compound  theory  remark  ΔE_rxn (species adsorbed separately) [eV]
the reaction Ru(C2H4)Cp(CO)2* → RuCp(CO)2* + C2H4* on Ru(0001)  rev-vdW-DF2  this method puts whole depositions too far uphill  -0.07